Computed values

WCo (Pm-3m), same cell size and shape as CoFe by GGA-PBEsol → density of electronic states g(E) within roughly 0.2 eV on either side of the Fermi level 1.402 states/eV per atom, mean magnitude of the group velocity on the Fermi surface 4.375 10⁵ m/s, maximum site-projected spin moment 0.000 Bohr magnetons
ordered Hf1.5Ti0.5N (Amm2), biaxial ε∥ = +1%, (001) plane by r²SCAN → density of electronic states g(E) within roughly 0.2 eV on either side of the Fermi level 0.427 states/eV per atom, direction-averaged in-plane stress σip (positive for tension) 4.477 GPa